[rev-vdW-DF2] Hf2SnSe4Te2 (space group C2/m): formation energy from the elements = -0.81 eV atom⁻¹